First-principles data

When the etch step (*O)3Si(OH) + HF(g) → (*O)2SiF(OH) + *OH (HF breaking the Si-O back bond) on hydroxylated α-cristobalite SiO₂(101) with 4.9 single silanols per nm² (1.63 nm² cell) is calculated with ωB97M-V//r2SCAN+rVV10 (remark: r2SCAN+rVV10 missed its lab check on barriers; a higher saddle may lie on the way), the activation barrier relative to the adsorbed state is 1.41 eV, the ETS relative to the separated reactants is 0.78 eV and the reverse barrier is 0.63 eV.